First-principles data

Al3 Ge3 Ni1 in P4/nmm, tetragonal by DFT-r2SCAN => magnetization M 0.0 μ_B/atom
C4 Fe1 Ti3 in Cmmm, orthorhombic, double counting: fixed, bands: pbesol, kelvin: 600 by PBEsol+DMFT at 600 K with a fixed double counting, paramagnetic => DMFT gap in the paramagnetic phase 0.0 eV, DMFT mass enhancement 1.59, DMFT Sommerfeld coefficient C_el/T per formula unit 17.5 mJ/(mol K²), largest PM-state long-lived site magnetic moment along one axis calculated with DMFT 0.76 μB, max. local √⟨m_z²⟩ (DMFT) 1.85 μB
Al2 Be3 Co2 Rh4 in I4/mmm, tetragonal by DFT-r2SCAN => E_compound − E_competing phases 26 meV per atom, density of states at the Fermi level 0.31 per eV per atom
Sn2 V3 in R-3m, rhombohedral by DFT-r2SCAN => largest site-resolved magnetic moment 1.74 μB, saturation magnetization 0.00 T, absolute value of the spin polarization at E_F 0.00 %, energy advantage of parallel spin alignment over the best alternative arrangement -38.3 meV per magnetic atom
Al1 Cu4 P2 in Amm2, orthorhombic by r2SCAN+rVV10 => E_form -0.2 eV atom⁻¹
Mg1 S4 Sb2 in C2/m, monoclinic by r2SCAN+rVV10 => magnetization M 0.0 μ_B/atom
Ca2 Mn1 O9 Tc3 in Pnma, orthorhombic by r2SCAN+U => largest site-resolved magnetic moment 4.22 μB, saturation magnetization 0.00 T, energy advantage of parallel spin alignment over the best alternative arrangement -189 meV per magnetic atom
Hf2N (dihafnium nitride) in Pnnm, orthorhombic by DFT-r2SCAN => atomic volume 15 A^3/atom